## a-Ga-Zn-O (cation ratio Ga:Zn = 1:1), nearest metal to an H on metal at an O vacancy holding two H (charge +2)
r²SCAN results
remark: such values missed their lab check; a learned potential made the glass; some sites include a lasting rearrangement of the glass
mean absolute ⁷¹Ga quadrupolar coupling constant C_Q over 7 sites where that atom is Ga: 16.5 MHz
absolute ⁷¹Ga C_Q (lowest of 7 sites where that metal is Ga): 10.2 MHz
maximum absolute ⁷¹Ga quadrupolar coupling constant C_Q among 7 sites where that atom is Ga: 26.2 MHz
site-to-site variation (1σ) in the magnitude of the ⁷¹Ga nuclear quadrupole coupling constant C_Q among 7 gallium sites: 5.5 MHz